Computed values

cubic AgSnSb (#216), (110) surface plane, 9.5 Å slab by LAK (remark: doubtful: it includes the strain energy of another functional's geometry) => surface formation energy 0.3 J/m^2